DFT results

Within r2SCAN-D4//ωB97X-D3(BJ), the dipolar dissociation (DD) channel e + C₆F₁₂O → F⁻ + [CF₃CF₂C(O)C(CF₃)₂]⁺ + e (gas phase, rearranged cation) (parent molecule: perfluoro(2-methyl-3-pentanone)) (remark: not checked against measurements) is found to have a thermochemical reaction threshold ΔE(0 K) of 9.13 eV.
dissociative electron capture by gaseous WHCl₂ to give WCl₂ + H⁻ was studied in B2GP-PLYP-D3(BJ)//ωB97X-D3(BJ) (remark: not checked against measurements; a ground state's spin is unsure), where its thermochemical reaction threshold ΔE(0 K) equals 2.43 eV.
Within r2SCAN-D4//ωB97X-D3(BJ), the gas-phase dissociative electron attachment e⁻ + Rh(C5Me5)(CO)2 → Rh(CO)2 + C5Me5⁻ (remark: not checked against measurements) is found to have a thermochemical reaction threshold ΔE(0 K) of 2.47 eV.
Within r2SCAN-D4//ωB97X-D3(BJ), dissociative electron capture by gaseous MgCl(OH) to give Mg(OH) + Cl⁻ (remark: not checked against measurements) is found to have a thermochemical reaction threshold ΔE(0 K) of 1.16 eV.